Calculated properties

At the rev-vdW-DF2 level, an adatom of Cr on free-standing monolayer h-BN (remark: such values missed their lab check) shows a transition level above valence band (+1/0) of 0.88 eV and a transition level relative to the vacuum level (+1/0) of -5.09 eV.